2H-WSSe in P63mc, sheet, 3 layers
functional: LDA
remark: doubtful
electron affinity (EA): 3.64 eV

NbBiTe4(100) slab in Pmn21, film thickness 7.6 Å
functional: PBE
electron affinity (EA): 4.33 eV

GeS, 2D slab
functional: PBEsol
electron affinity (EA): 3.49 eV

ZnBeO$_2$ in I$\bar{4}$2d, tetragonal, (110) face, 7.5-Å-thick slab
functional: HSE06@PBE
electron affinity (EA): 3.22 eV

GaBP$_2$ in P3m1, trigonal, (11$\bar{2}$0) face, 5.2-Å-thick slab
functional: PBEsol
electron affinity (EA): 5.30 eV

GaIn$_2$PAs$_2$ in Cm, monoclinic, (010) face, 4.2-Å-thick slab
functional: revTPSS
electron affinity (EA): 3.54 eV

Al$_2$PAs in R3m, rhombohedral, (11$\bar{2}$0) face, 11.8-Å-thick slab
functional: rSCAN
electron affinity (EA): 4.45 eV

In$_2$CTe in R3m, rhombohedral, (11$\bar{2}$0) face, 4.0-Å-thick slab
functional: PBE+D4
electron affinity (EA): 3.96 eV